fcc Cu Σ9 (114)[1-10] symmetrical tilt grain boundary with Bi impurity, one solute atom per 1.08 nm² | r2SCAN (remark: only its sign was checked against measurements) | ΔW_sep per solute atom (Rice-Wang), as-cleaved solute site, negative for embrittlement: -1.42 eV | change in work of separation per unit area (solute left in its as-cleaved position): -0.21 J/m²
Ti at the Rh(111)/TiN(001) coincidence interface, one solute atom per 1.00 nm², matched at 16:11 surface cells, rotated by 4.3°, TiN strained by 2.4% and -0.8% | RPBE (remark: the same calculation in r2SCAN missed its lab check; an idealized interface, with no sites tried inside the TiN) | Rice-Wang change in work of separation per solute atom, solute on the Rh fracture surface (negative if embrittling): -0.20 eV
W replacing Ru at the Σ9 (221) symmetric tilt boundary about [1-10] in CsCl-type RuAl, one solute atom per 0.80 nm² | r2SCAN (remark: not checked against measurements; the fracture surfaces are metastable) | solute-induced change in the work of separation per solute atom in the Rice-Wang model, lowest-energy site on either fracture surface (negative = embrittling): -0.29 eV | solute-induced change in work of separation, with the solute at its most stable site on either fracture surface: -0.06 J/m² | E_seg^FS (substitutional in bulk RuAl → lowest-energy site on either fracture surface, negative = bound): -1.35 eV
Ni in hcp Ru at the symmetric tilt grain boundary with boundary plane (11-23) and rotation axis [1-100], one solute atom per 0.83 nm² | RPBE (remark: only its sign in r2SCAN was checked against measurements) | solute-induced change in the work of separation per solute atom in the Rice-Wang model, lowest-energy site on either fracture surface (negative = embrittling): -0.54 eV
Cr at the coincidence boundary between Cu (111) and Ru (0001), one solute atom per 0.72 nm², matched at 13:12 surface cells, rotated by 16.1°, Ru strained by -2.7% and -2.7% | PBEsol (remark: the same calculation in r2SCAN missed its lab check; an idealized interface, with no sites tried inside the Ru; the conductor would break within itself first) | Rice-Wang change in work of separation per solute atom, solute on the Cu fracture surface (negative if embrittling): 0.52 eV
copper at the coincidence-lattice interface between Mo(110) and the Si-terminated (111) face of cubic 3C-SiC, one solute atom per 0.84 nm², matched at 6:5 surface cells, rotated by 19.5°, SiC strained by 2.3% and 0.2% | r2SCAN (remark: this method missed its lab check; an idealized interface, with no sites tried inside the SiC; includes a transfer of charge that parted faces wouldn't have) | free-surface minus interface segregation energy per solute atom (Rice-Wang, negative = embrittling), with the solute on the SiC fracture surface: -0.19 eV | change in interfacial work of separation ΔW_sep per area, solute on the SiC side after fracture: -0.04 J/m²
V at the Σ5 (210)[001] symmetric tilt grain boundary in bcc Mo, one solute atom per 0.89 nm² | RPBE (remark: only its sign in r2SCAN was checked against measurements; the fracture surfaces are metastable) | solute-induced change in the work of separation per solute atom in the Rice-Wang model, lowest-energy site on either fracture surface (negative = embrittling): -0.09 eV
tin segregated at the Cu(001)∥TiN(001) coincidence interface, one solute atom per 0.83 nm², matched at 13:9 surface cells, rotated by 33.7°, TiN strained by 1.5% and 1.5% | PBEsol (remark: the same calculation in r2SCAN missed its lab check; an idealized interface, with no sites tried inside the TiN) | Rice-Wang change in work of separation per solute atom, solute on the Cu fracture surface (negative if embrittling): -0.77 eV
Sn at the Σ7 symmetric tilt GB with (321) boundary plane and [-111] rotation axis in fcc Rh, one solute atom per 0.81 nm² | PBEsol (remark: only its sign in r2SCAN was checked against measurements) | ΔW_sep per solute atom (Rice-Wang), as-cleaved solute site, negative for embrittlement: -1.34 eV
B substituting for Si at the metastable form of the coincidence interface of Si-terminated NiSi2(111) with N-terminated TiN(111), one solute atom per 0.88 nm², matched at 7:12 surface cells, rotated by 10.9°, TiN strained by -2.8% and -2.8% | PBEsol (remark: the same calculation in r2SCAN missed its lab check; an idealized interface, with no sites tried inside the TiN; the clean interface may be only metastable; the fracture surfaces are metastable; the conductor would break within itself first) | free-surface minus interface segregation energy per solute atom (Rice-Wang, negative = embrittling), with the solute on the NiSi2 fracture surface: 1.16 eV
Fe at the Ru/TiN coincidence phase boundary, (0001) plane of Ru against the Ti-terminated (111) plane of TiN, one solute atom per 1.01 nm², matched at 16:13 surface cells, rotated by 13.9°, TiN strained by 0.3% and 0.3% | r2SCAN (remark: this method missed its lab check; an idealized interface, with no sites tried inside the TiN; the conductor would break within itself first) | Rice-Wang change in work of separation per solute atom, solute on the Ru fracture surface (negative if embrittling): -0.26 eV | ΔW_sep per unit area, solute staying with the Ru slab on separation: -0.04 J/m²
P on a Si site at the Si-terminated CoSi2(111)/N-terminated wurtzite AlN(000-1) coincidence interface, one solute atom per 1.10 nm², matched at 9:13 surface cells, rotated by 13.9°, AlN strained by 0.7% and 0.7% | RPBE (remark: the same calculation in r2SCAN missed its lab check; an idealized interface, with no sites tried inside the AlN; the conductor would break within itself first) | free-surface minus interface segregation energy per solute atom (Rice-Wang, negative = embrittling), with the solute on the CoSi2 fracture surface: -0.73 eV
Cl at the Σ11 (113)[1-10] symmetric tilt grain boundary in bcc W, one solute atom per 1.00 nm² | RPBE (remark: only its sign in r2SCAN was checked against measurements) | ΔW_sep per solute atom (Rice-Wang), as-cleaved solute site, negative for embrittlement: -4.63 eV
Mn substituting for Mo at the coincidence interface of tetragonal MoSi2(110) with Si-terminated 3C-SiC(111), one solute atom per 0.71 nm², matched at 4:9 surface cells, rotated by 0.1°, SiC strained by -2% and -2.3% | PBEsol (remark: the same calculation in r2SCAN missed its lab check; an idealized interface, with no sites tried inside the SiC; includes a transfer of charge that parted faces wouldn't have) | free-surface minus interface segregation energy per solute atom (Rice-Wang, negative = embrittling), with the solute on the SiC fracture surface: 2.30 eV
Zn segregant at the N-terminated Rh(111)/WC-type TaN(0001) coincidence interface, one solute atom per 1.00 nm², matched at 16:13 surface cells, rotated by 13.9°, TaN strained by 1.5% and 1.5% | PBEsol (remark: the same calculation in r2SCAN missed its lab check; an idealized interface, with no sites tried inside the TaN; the fracture surfaces are metastable) | free-surface minus interface segregation energy per solute atom (Rice-Wang, negative = embrittling), with the solute on the TaN fracture surface: 0.82 eV
interstitial F at the coincidence interface of Si-terminated CoSi2(111) with Ru(0001), one solute atom per 0.86 nm², matched at 7:13 surface cells, rotated by 5.2°, Ru strained by 2% and 2% | PBEsol (remark: the same calculation in r2SCAN missed its lab check; an idealized interface, with no sites tried inside the Ru; the conductor would break within itself first) | Rice-Wang change in work of separation per solute atom, solute on the Ru fracture surface (negative if embrittling): -2.14 eV
Σ3 (111)[1-10] symmetric tilt CSL boundary in CsCl-type RhAl with Al substituted by Mo, one solute atom per 0.61 nm² | PBEsol (remark: not checked against measurements; the fracture surfaces are metastable) | solute-induced change in the work of separation per solute atom in the Rice-Wang model, lowest-energy site on either fracture surface (negative = embrittling): -1.46 eV
S-doped Ru(0001)/bilayer graphene coincidence interface, one solute atom per 0.82 nm², matched at 13:16 surface cells, rotated by 13.9°, graphene strained by -1% and -1% | rev-vdW-DF2 (remark: the same calculation in r2SCAN missed its lab check; an idealized interface, with no sites tried inside the graphene) | change in ideal cleavage energy per impurity atom with the impurity staying on graphene (Rice–Wang, negative if weakening): 3.09 eV
Pd at the coincidence interface between Ru(0001) and β-Si3N4(0001), one solute atom per 1.58 nm², matched at 25:3 surface cells, rotated by 30°, Si3N4 strained by 2.6% and 2.6% | r2SCAN (remark: this method missed its lab check; an idealized interface, with no sites tried inside the Si3N4; the fracture surfaces are metastable; includes a transfer of charge that parted faces wouldn't have) | free-surface minus interface segregation energy per solute atom (Rice-Wang, negative = embrittling), with the solute on the Si3N4 fracture surface: 0.53 eV | change in interfacial work of separation ΔW_sep per area, solute on the Si3N4 side after fracture: 0.05 J/m²
Ar at the coincidence-site-lattice (CSL) interface of Cu(111) and trigonal Ta2N(0001) with Ta termination, one solute atom per 0.72 nm², matched at 13:9 surface cells, rotated by 13.9°, Ta2N strained by -1.2% and -1.2% | PBEsol (remark: the same calculation in r2SCAN missed its lab check; an idealized interface, with no sites tried inside the Ta2N; the conductor would break within itself first) | Rice-Wang change in work of separation per solute atom, solute on the Cu fracture surface (negative if embrittling): -5.48 eV
As atom replacing Si at the coincident-lattice interface between tetragonal MoSi2(110) and the (001) face of TiN, one solute atom per 1.06 nm², matched at 6:12 surface cells, rotated by 1.7°, TiN strained by 2.7% and -3.8% | PBEsol (remark: the same calculation in r2SCAN missed its lab check; an idealized interface, with no sites tried inside the TiN) | free-surface minus interface segregation energy per solute atom (Rice-Wang, negative = embrittling), with the solute on the TiN fracture surface: 1.58 eV
C at the Σ3 (112)[1-10] symmetric tilt grain boundary of bcc Ta, one solute atom per 0.80 nm² | RPBE (remark: only its sign in r2SCAN was checked against measurements) | solute-induced change in the work of separation per solute atom in the Rice-Wang model, lowest-energy site on either fracture surface (negative = embrittling): 0.28 eV
Mn substituting for Al at the coincidence interface of RuAl(110) with O-terminated α-quartz SiO2(0001), one solute atom per 1.26 nm², matched at 10:6 surface cells, rotated by 0°, SiO2 strained by 1.1% and -1% | r2SCAN (remark: this method missed its lab check; an idealized interface, with no sites tried inside the SiO2; the partner has distorted; the host has moments that may be an artifact; the interface was relaxed in a higher electronic state; the conductor would break within itself first; the fracture surfaces are metastable; the bare oxygen-rich face may have a lower form) | free-surface minus interface segregation energy per solute atom (Rice-Wang, negative = embrittling), with the solute on the RuAl fracture surface: -0.24 eV | change in interfacial work of separation ΔW_sep per area, solute on the RuAl side after fracture: -0.03 J/m²
P at the coincidence interface of Rh(111) with O-terminated α-quartz SiO2(0001), one solute atom per 0.81 nm², matched at 13:4 surface cells, rotated by 13.9°, SiO2 strained by -1.5% and -1.5% | PBEsol (remark: the same calculation in r2SCAN missed its lab check; an idealized interface, with no sites tried inside the SiO2; a lower, rearranged form isn't counted; may depend strongly on the coverage; the fracture surfaces are metastable; the bare oxygen-rich face may have a lower form) | Rice-Wang change in work of separation per solute atom, solute on the Rh fracture surface (negative if embrittling): -0.95 eV
Ni at the coincidence interface of Rh(111) with cubic (3C) SiC(111) terminated by Si, one solute atom per 0.75 nm², matched at 4:3 surface cells, rotated by 30°, SiC strained by 0.7% and 0.7% | RPBE (remark: the same calculation in r2SCAN missed its lab check; an idealized interface, with no sites tried inside the SiC; the conductor would break within itself first; includes a transfer of charge that parted faces wouldn't have) | free-surface minus interface segregation energy per solute atom (Rice-Wang, negative = embrittling), with the solute on the SiC fracture surface: -0.06 eV
substitutional Ag at the Cu site of the coincident-site heterointerface between Al-terminated θ-phase CuAl2(001) and a two-layer graphene stack, one solute atom per 1.08 nm², matched at 3:20 surface cells, rotated by 15°, graphene strained by 3.5% and -0.4% | r2SCAN+rVV10 (remark: the same calculation in r2SCAN missed its lab check; an idealized interface, with no sites tried inside the graphene) | free-surface minus interface segregation energy per solute atom (Rice-Wang, negative = embrittling), with the solute on the CuAl2 fracture surface: 0.04 eV | change in interfacial work of separation ΔW_sep per area, solute on the CuAl2 side after fracture: 0.01 J/m²
N at the coincidence boundary between Cu (111) and Ti (0001), one solute atom per 0.66 nm², matched at 4:3 surface cells, rotated by 30°, Ti strained by -0.6% and -0.6% | r2SCAN (remark: this method missed its lab check; an idealized interface, with no sites tried inside the Ti; a lower, rearranged form isn't counted; the conductor would break within itself first) | Rice-Wang change in work of separation per solute atom, solute on the Cu fracture surface (negative if embrittling): 3.30 eV | ΔW_sep per unit area, solute staying with the Cu slab on separation: 0.80 J/m²
manganese at the coincidence-lattice interface of iridium (111) with the nitrogen-terminated (111) face of TiN, one solute atom per 1.02 nm², matched at 16:13 surface cells, rotated by 13.9°, TiN strained by 0.8% and 0.8% | RPBE (remark: the same calculation in r2SCAN missed its lab check; an idealized interface, with no sites tried inside the TiN) | Rice-Wang change in work of separation per solute atom, solute on the Ir fracture surface (negative if embrittling): -0.73 eV
Al substituting for Ni at the coincidence interface of Si-terminated NiSi2(111) with O-terminated α-quartz SiO2(0001), one solute atom per 0.88 nm², matched at 7:4 surface cells, rotated by 19.1°, SiO2 strained by 2.4% and 2.4% | RPBE (remark: the same calculation in r2SCAN missed its lab check; an idealized interface, with no sites tried inside the SiO2; the partner has distorted; the conductor would break within itself first; the bare oxygen-rich face may have a lower form) | free-surface minus interface segregation energy per solute atom (Rice-Wang, negative = embrittling), with the solute on the NiSi2 fracture surface: -1.20 eV
As at the coincidence interface of Mo(001) with TiN(001), one solute atom per 0.79 nm², matched at 8:9 surface cells, rotated by 45°, TiN strained by -0.7% and -0.7% | r2SCAN (remark: this method missed its lab check; an idealized interface, with no sites tried inside the TiN) | free-surface minus interface segregation energy per solute atom (Rice-Wang, negative = embrittling), with the solute on the TiN fracture surface: 1.80 eV | change in interfacial work of separation ΔW_sep per area, solute on the TiN side after fracture: 0.36 J/m²
B at the coincidence interface of Cu(111) with Ta-terminated WC-type TaN(0001), one solute atom per 0.66 nm², matched at 4:3 surface cells, rotated by 30°, TaN strained by -0.6% and -0.6% | PBEsol (remark: the same calculation in r2SCAN missed its lab check; an idealized interface, with no sites tried inside the TaN; the conductor would break within itself first) | free-surface minus interface segregation energy per solute atom (Rice-Wang, negative = embrittling), with the solute on the TaN fracture surface: 0.24 eV
Ru substituting for Ni at the coincidence interface of NiAl(110) with Ru(0001), one solute atom per 0.93 nm², matched at 8:15 surface cells, rotated by 30°, Ru strained by -0.2% and -2.2% | RPBE (remark: the same calculation in r2SCAN missed its lab check; an idealized interface, with no sites tried inside the Ru; the conductor would break within itself first) | free-surface minus interface segregation energy per solute atom (Rice-Wang, negative = embrittling), with the solute on the NiAl fracture surface: 0.17 eV